Computed values

Crystal	Space group	Functional	Result
orthorhombic Rb2NaAlSb2	Ibam	r2SCAN+rVV10	electron density of states mass 0.97 m_e; effective density of conduction states at 300 K 2.4e+19 per cm³; distance to the next conduction band 0.90 eV; hole mass 1.7 m_e; hole density of states mass 3.6 m_e; effective density of valence states at 300 K 1.7e+20 per cm³
orthorhombic NaLiPaTe3	Cmcm	r2SCAN+rVV10	electron density of states mass 9.0 m_e; effective density of conduction states at 300 K 6.8e+20 per cm³; distance to the next conduction band of its spin 0.00 eV; hole density of states mass 27 m_e; effective density of valence states at 300 K 3.6e+21 per cm³; distance to the next valence band of its spin 0.00 eV